With HSE06, we obtain for the (11-20) surface plane of ordered Mg0.5Cd0.25Hg0.25Se (space group #156) (6.4 Å thick film) a calculated E_g^dir of 2.662 eV.

Calculations on Sr3Cu2In4 (space group #12) with PBEsol yield a Debye temperature derived from elastic moduli of 225.0 K.

Calculations on Pt2NiPdS8 (space group #2) with rVV10 yield a B_0 of 56 GPa.

Calculations on the (100) surface of Zr2CSi (space group Pmn21) (8.0 Å film) with PBEsol yield an electronic density of states near the Fermi level (within about 0.2 eV) of 0.396 states/eV per atom.

Calculations on Ta2VSi2 (space group #127) with PBEsol yield an electronic density of states near the Fermi level (within about 0.4 eV) of 0.639 states/eV per atom.

With r2SCAN, we obtain for Ba2BiNbO6 (space group #146) an a-axis length of 5.989 angstrom and a lattice constant c of 16.50 angstrom.

With LAK, we obtain for a neutral missing Ga atom (v_Ga) in RuGa (space group #123) (biaxially strained by -1.5% in the (001) plane, cell of 32 atoms) an electronic density of states near the Fermi level (within about 0.4 eV) of 0.882 states/eV per atom.

Calculations on U3Fe2PtGa3 (space group #174) with PBEsol+SOC yield an electronic density of states near the Fermi level (within about 0.4 eV) of 1.679 states/eV per atom, a largest local magnetic moment (spin contribution) of 0.911 μB, a largest orbital moment magnitude on any atom of 0.894 μB and a formation energy referenced to the P-62m phases of UPtGa and UFeGa of 6.720 meV per atom.

With rVV10, we obtain for KCuSiC (space group #99) (remark: doubtful: it includes the strain energy of another functional's geometry) a formation energy referenced to the P4/mmm phases of KCuC2 and KCuSi2 of 208.0 meV per atom.

Calculations on Cs2K2CdAs2 (space group #166) with PBEsol (remark: doubtful) yield an ε(0) of 9.

With HSE06, we obtain for Li substituting for Cu (site 1 of 2) in NiCu6Zn (space group P4/mmm) (1 in 24) a substitutional energy of -0.1 eV.

Calculations on NbIrCo (space group #194) with SevenNet-0 (machine-learned potential) yield a lowest q = 0 optical phonon frequency ν_opt (minus sign if imaginary) of -70.07 1/cm.